DFT results

Formula & Symmetry & Functional & Result \\
\hline
HfIn2S3 & P21/m, No. 11 & r2SCAN+rVV10 & second-order elastic constant C44 25.2 GPa; second-order elastic constant C55 15.3 GPa; second-order elastic constant C66 6.3 GPa; second-order elastic constant C15 7.0 GPa; second-order elastic constant C25 -0.5 GPa; second-order elastic constant C35 8.8 GPa \\
BaIn2Te2S2 & Cccm & r2SCAN+rVV10 & second-order elastic constant C44 9.2 GPa; second-order elastic constant C55 18.0 GPa; second-order elastic constant C66 16.2 GPa \\
Sr2NiAuP2 & P-6m2 & r2SCAN & second-order elastic constant C11 158 GPa; second-order elastic constant C12 74.3 GPa; second-order elastic constant C13 36.4 GPa; second-order elastic constant C33 110 GPa; second-order elastic constant C44 36.1 GPa \\
C10H10Br2Cu2N2 & P-1, No. 2 & r2SCAN+rVV10 & second-order elastic constant C11 20.8 GPa; second-order elastic constant C12 12.2 GPa; second-order elastic constant C13 11.5 GPa; second-order elastic constant C22 27.5 GPa; second-order elastic constant C23 19.8 GPa; second-order elastic constant C33 46.1 GPa \\
AuPd3Mg2 & Cmmm, No. 65 & r2SCAN & second-order elastic constant C44 67.1 GPa; second-order elastic constant C55 79.1 GPa; second-order elastic constant C66 57.5 GPa \\
CuNiSc2 & P4/mmm, No. 123 & r2SCAN & second-order elastic constant C11 167 GPa; second-order elastic constant C12 71.7 GPa; second-order elastic constant C13 80.0 GPa; second-order elastic constant C33 158 GPa; second-order elastic constant C44 48.9 GPa; second-order elastic constant C66 39.6 GPa \\
Ba2MgAl & Imm2 & r2SCAN & second-order elastic constant C44 9.2 GPa; second-order elastic constant C55 18.2 GPa; second-order elastic constant C66 15.7 GPa \\
beta-Al9Mn3Si & - & r2SCAN & second-order elastic constant C11 236 GPa; second-order elastic constant C12 79.5 GPa; second-order elastic constant C13 51.4 GPa; second-order elastic constant C33 218 GPa; second-order elastic constant C44 78.4 GPa \\
AgScZrS4 & Imma & r2SCAN & second-order elastic constant C44 33.3 GPa; second-order elastic constant C55 34.3 GPa; second-order elastic constant C66 16.8 GPa \\
PtPdNiHf & Pmmm, No. 47 & r2SCAN & second-order elastic constant C44 131 GPa; second-order elastic constant C55 107 GPa; second-order elastic constant C66 119 GPa \\
Ga2Mn3CrC2 & P3m1, No. 156 & r2SCAN & second-order elastic constant C11 247 GPa; second-order elastic constant C12 61.2 GPa; second-order elastic constant C13 92.2 GPa; second-order elastic constant C33 295 GPa; second-order elastic constant C44 100 GPa; second-order elastic constant C14 4.9 GPa \\
NiSmGe2 & Cmcm, No. 63 & r2SCAN & second-order elastic constant C44 67.9 GPa; second-order elastic constant C55 53.7 GPa; second-order elastic constant C66 61.3 GPa \\
Sr2MgSn2 & C2/m & r2SCAN & second-order elastic constant C44 27.5 GPa; second-order elastic constant C55 31.7 GPa; second-order elastic constant C66 28.8 GPa; second-order elastic constant C15 -1.1 GPa; second-order elastic constant C25 3.4 GPa; second-order elastic constant C35 -3.9 GPa \\
ZrTiNi2 & P21/m & r2SCAN & second-order elastic constant C46 5.3 GPa \\
PtCuCaO4 & C2/c, No. 15 & r2SCAN & second-order elastic constant C44 69.7 GPa; second-order elastic constant C55 62.8 GPa; second-order elastic constant C66 30.7 GPa; second-order elastic constant C15 3.7 GPa; second-order elastic constant C25 -4.8 GPa; second-order elastic constant C35 23.7 GPa \\
kyawthuite (BiSbO4) & C2/c & r2SCAN & second-order elastic constant C46 -21.1 GPa \\